DFT results

HSEsol run on C8H7BrO2Ru (space group P-1), at 6 GPa finished: calculated Eg (direct) = 3.584 eV